First-principles data

Cu(NO3)2 (space group Fdd2) by r2SCAN+U+rVV10 → ΔHf -0.42 eV atom⁻¹; vs experimental value: Cu(NO3)2 (phase not stated): formation enthalpy -73.4 kcal/mol, or -0.354 eV/atom (298 K)